## Hf(NEtMe)4 adsorbed on hydroxylated monoclinic ZrO2(-111), with 4.5 bridging OH per nm², undissociated, 0.75 molecules/nm²
r²SCAN+rVV10 results
remark: at best metastable, as a reacted form is lower in r2SCAN+rVV10; a bond of the surface opens
minimum N-Zr distance between adsorbate N and surface Zr: 2.41 angstrom
minimum Hf-O distance between adsorbate Hf and surface O: 2.17 angstrom
maximum adsorption-induced Hf–N bond length change: 0.321 angstrom
maximum adsorption-induced C–N bond length change: 0.036 angstrom
maximum adsorption-induced C–H bond length change: -0.020 angstrom